DFT results

harmonic transition-state theory on r²SCAN+rVV10//rev-vdW-DF2 predicts that cyclo[C(CH(CH<sub>3</sub>)<sub>2</sub>)CHCHC(CH<sub>2</sub>)CHCH]* + O* → cyclo[C(C(CH<sub>3</sub>)<sub>2</sub>)CHCHC(CH<sub>2</sub>)CHCH]* + OH* on Ru(0001) (remark: the same calculation in rev-vdW-DF2 missed its lab check on barriers) has a lg(k<sub>f</sub>/s⁻¹) at 200 °C, site-normalised, unit coverages of -4.7, a lg(k<sub>f</sub>/s⁻¹) at 300 °C, site-normalised, unit coverages of -1.6, a lg(k<sub>f</sub>/s⁻¹) at 400 °C, site-normalised, unit coverages of 0.6 and a log10 k<sub>b</sub> (s⁻¹ per site, unit coverages) at 300 °C of 1.7.
LAK on r²SCAN geometries gives an O atom (bonded to 1 Ga and 3 Zn at 1.88 to 2.11 Å) in a-In–Ga–Zn–O with cation ratio In:Ga:Zn = 1:3:2 (no defects, quench #7) (remark: such values missed their lab check; a learned potential made the glass) a ¹⁷O quadrupole coupling C_Q (eQV_zz/h) of -1.79 MHz.
ωB97M-V//ωB97X-D3(BJ) gives the gas-phase dissociation BuPO3H2⁻ → nBu + PO(OH)2⁻ (parent molecule: butylphosphonic acid) (remark: not checked against measurements; more diffuse functions might bind the anion more; the ion is at best metastable) a dissociation energy (T = 0 K) of 1.08 eV.
HSE06-D3(BJ)//r²SCAN+rVV10 predicts that the etch step (*O)2SiF2 + H2S(g) → (*O)SiF2(SH) + *OH (H2S breaking the Si-O back bond) on α-quartz SiO<sub>2</sub>(0001) with a silanol number of 9.7 OH/nm² (all geminal) (1.44 nm² slab model) (remark: r2SCAN+rVV10 missed its lab check on barriers; a higher saddle may lie on the way) has an activation energy from the adsorbed state of 2.10 eV, a ΔE‡ measured from the separated reactants of 1.58 eV and an activation energy of the reverse reaction of 1.19 eV.
scalar-relativistic PBE0 gives an isolated pair of neutral As and In atoms (lowest electronic state found, relative to the separate atoms) (remark: not checked against measurements) a pair interaction energy at an interatomic distance of 0.7 Å of 778.1 eV, a pair interaction energy at an interatomic distance of 0.8 Å of 478.7 eV, a pair interaction energy at an interatomic distance of 0.9 Å of 292.5 eV, a pair interaction energy at an interatomic distance of 1 Å of 179.0 eV, a pair interaction energy at an interatomic distance of 1.1 Å of 111.2 eV and a pair interaction energy at an interatomic distance of 1.2 Å of 70.30 eV.
PBEsol on HSE06 geometries predicts that nitrogen at the oxygen position paired with nitrogen at the oxygen position in IGZO (InGaZnO<sub>4</sub>) in P2/m (Ga and Zn ordered in rows, charge +3, spin 1/2, on the O site with 2 Ga and 2 Zn at a mean 1.99 Å and the O site with 1 Ga and 3 In at a mean 2.15 Å, about Cs symmetry, nucleus: N with 1 N at 1.18 Å and 1 In at 2.35 Å, part of the defect and with the most spin) has an isotropic hyperfine parameter A<sub>iso</sub> of ¹⁴N of 5.00 MHz, a ¹⁴N anisotropic hyperfine constant b (A∥ = a + 2b) of 23.7 MHz, a ¹⁴N quadrupole coupling constant e²qQ/h of 4.42 MHz and a ∫(ρ↑ − ρ↓) dV over the atom's Voronoi cell of 0.451 electrons.
HSE06 on r²SCAN geometries predicts that an O atom (bonded to 3 In; 2.93 Å from the defect) at interstitial H (charge -1; as H on metal; nearest metals In at 1.9 Å, Zn at 1.9 Å, Zn at 3.0 Å, In at 3.1 Å and In at 3.3 Å) in a-In–Ga–Zn–O with cation ratio In:Ga:Zn = 5:1:6 (remark: such values missed their lab check; a learned potential made the glass; usually not the lowest form at this charge) has a ¹⁷O quadrupole coupling C_Q (eQV_zz/h) of 2.20 MHz.
r²SCAN+rVV10 predicts that a Cl atom (in ClHSi; bonded to Si) of reacted SiH2Cl2 (split into ClH2Si (on Co and Si) and Cl (on Co and Si)) on bare CoSi<sub>2</sub>(111) slab whose topmost trilayer is Si–Co–Si (at a coverage of 0.91/nm²) (remark: other products may be lower) has a bond distance R(Cl–Si) of 2.06 Å and a vertical position with respect to the top non-H surface atom prior to adsorption of 3.1 Å.
r²SCAN on r²SCAN+rVV10 geometries gives a Mg atom (in C5H5Mg; bonded to 5 C, and to 3 Rh of the surface) of reacted MgCp2 (split into C5H5Mg (on Rh) and C5H5 (on Rh)) on bare Rh(111) surface (at a coverage of 1.01/nm²) (remark: other products may be lower) a ground-state Bader charge of Mg of 1.55 e, a final-state Bader charge of Mg, including the core-hole charge of 1.46 e and a Bader electrons gained by the adsorbate upon core-hole creation (overestimates the charge transfer) of 1.04.
HSE06-D3(BJ)//r²SCAN+rVV10 predicts that the etch step *OH + *OH → *O + H2O(g) (H2O forming from OH and a neighbouring OH; once the site has reacted with 2 HBr) on clean alpha-Al<sub>2</sub>O<sub>3</sub> (0001) (1.37 nm² slab model) (remark: not checked against measurements; the product is barely a minimum) has a desorption energy of the gas-phase product of 1.34 eV.
r²SCAN with semicore states predicts that an In atom (bonded to 6 O at 2.11 to 2.28 Å) in amorphous In<sub>2</sub>O<sub>3</sub> (a-In<sub>2</sub>O<sub>3</sub>) (no defects, quench #2) (remark: such values missed their lab check, which had only other elements; a learned potential made the glass) has a C_Q(¹¹⁵In) of 132 MHz.
PBEsol on r²SCAN+rVV10 geometries gives a metal-ferroelectric-metal stack of (001)-oriented Pca2_1 Hf<sub>0.5</sub>Zr<sub>0.5</sub>O<sub>2</sub> and Si-terminated CoSi<sub>2</sub>(001) at zero bias (6 cation planes across the film, ordered alloy configuration, misfit taken up by straining the fluorite-type CoSi<sub>2</sub>, abrupt single-domain approximation, P measured from cubic fluorite) (remark: the same calculation in HSE06 missed its lab check; the electrode is strained by up to 5.1%; the film is so thin that its interfaces distort its middle) an electron barrier Φ<sub>e</sub> at the interface with negative bound polarization charge of 1.30 eV, an electron barrier Φ<sub>e</sub> at the interface with positive bound polarization charge of 1.24 eV, a hole barrier height for polarization directed away from the interface of 2.78 eV and a p-type SBH (polarization into the interface) of 2.85 eV.
transition-state theory on r²SCAN+rVV10 (no better than guessing on published processes) gives the initial uptake of RuO4 after the inhibitor acetic acid (100 Pa; a layer with a one-molecule gap in each cell wherever it stays) on clean Ru(0001) compared with amorphous SiO<sub>2</sub> with an OH density of 4.1 nm⁻² (precursor pressure of 10 Pa) (remark: this method missed its lab check on sticking probabilities; first steps on ideal surfaces, not a film's selectivity; one patch of a glass that a learned potential made; the slab has a lower form; this approach missed its lab check on selectivity; uptake on Ru(0001) is rough) a log10[uptake rate on Ru(0001) / uptake rate on SiO<sub>2</sub>] at 150 °C of 13.3 and a log10[uptake rate on Ru(0001) / uptake rate on SiO<sub>2</sub>] at 250 °C of 11.6.
ωB97M-V//ωB97X-D3(BJ) predicts that the gas-phase dissociation Htriaz⁻ → (CH3)2CHNNNH⁻ + iPr (parent molecule: 1,3-diisopropyltriazene) (remark: not checked against measurements; more diffuse functions might bind the anion more; the ion is at best metastable) has a dissociation energy (T = 0 K) of 0.78 eV.
r²SCAN on r²SCAN+rVV10 geometries gives a surface Cu atom (bonded to 9 Cu, and to Cl of the adsorbate; 0.1 Å above the adsorbate-free surface's top heavy atom) beside intact adsorbed AsCl3 on bare Cu(111) surface (at a coverage of 1.14/nm²) (remark: at best metastable, as a reacted form is lower) a ground-state Bader charge of Cu of 0.11 e and a final-state Bader charge of Cu, including the core-hole charge of 0.61 e.
RPBE gives a two-Hf-backed O dangling-bond trap near the amorphous HfO<sub>2</sub>/single-layer WSe<sub>2</sub> interface (1.5 Å into the amorphous HfO2 from interface 1, total charge 0, reaction: O-H + H′2 → O-H′ + HH′) (remark: one path at one site in one model; not checked against measurements) a forward reaction barrier of 3.51 eV, an activation energy of the reverse reaction of 3.46 eV and a reaction energy (negative = exothermic) of 0.05 eV.
LDA gives P42/nmc Hf<sub>0.5</sub>Zr<sub>0.5</sub>O<sub>2</sub> containing 3.12 cation% Y, 3.12 cation% Sc and compensating vacancies on 1.56% of O sites (fully relaxed, single Hf<sub>15</sub>Zr<sub>15</sub>YScO<sub>63</sub> SQS) (remark: the same calculation in r2SCAN+rVV10 missed its lab check) an energy relative to the polar orthorhombic Pca2_1 phase of 9.0 meV per formula unit.
rev-vdW-DF2 predicts that hydrogen transfer from adsorbed CH<sub>2</sub>CHCCH to the Si-terminated (10-11) surface of hexagonal MoSi<sub>2</sub> to form adsorbed CHCHCCH (remark: a much lower path may exist) has a stretched C-H bond length in the TS geometry (bond breaking) of 1.45 Å, a ν‡ (magnitude of the imaginary frequency, fixed slab) of 837 cm^-1, a Bader charge on the adsorbate in the transition state (net) of -2.77 e and a ΔZPE‡ (forward) of -0.14 eV.
ωB97M-V//ωB97X-D3(BJ) predicts that the gas-phase ion-pair formation e⁻ + SiF(OMe)2 → SiF(OMe)⁻ + OCH3⁺ (rearranged) + e⁻ (remark: not checked against measurements) has an E<sub>th</sub> (thermochemical, 0 K) of 9.87 eV.
PBEsol on r²SCAN geometries gives an extra Cu atom in amorphous ZrSiO4 (mean over cells' lowest sites) (remark: not checked against measurements; a learned potential made the glass) a (+/2+) charge transition level above the VBM of 1.03 eV.
HSE06 predicts that carbon at the nitrogen position paired with carbon at the nitrogen position in sinoite (disilicon dinitride oxide) (charge +1, spin 1/2, about C1 symmetry, nucleus: O with 2 Si at 1.59 to 1.63 Å, 2.77 Å from the atom with the most spin) (remark: this charge is never the stable one) has a p-orbital spin population in the atom's PAW sphere of 0.018 electrons.
PBEsol on r²SCAN geometries predicts that interstitial Cd in amorphous Al<sub>2</sub>O<sub>3</sub> (q = +2, cell-to-cell mean) (remark: not checked against measurements; a learned potential made the glass; a lower path may be missing) has an E<sub>m</sub> for migration 10 Å away from the lowest-energy site of 3.16 eV.
r²SCAN with semicore states predicts that a Ga atom (bonded to 4 O at 1.81 to 1.87 Å) (the lower in coupling of 2 such) in amorphous Ga2O3 (defect-free, quenched sample 1) (remark: such values missed their lab check; a learned potential made the glass) has a quadrupole interaction constant C_Q of the ⁷¹Ga nucleus of -18.9 MHz.
r²SCAN on r²SCAN+rVV10 geometries gives the adsorbed product of the step Si-H* + SiH(NMe2)3 → Si-SiH(NMe2)2* + HNMe2 on dimerized Si(100) (2×1) with a monolayer of H, one on each dimer atom (at a coverage of 0.85/nm²) (remark: the product may have lower forms) an adsorbate-induced VL shift vs. the surface before adsorption of -0.45 eV.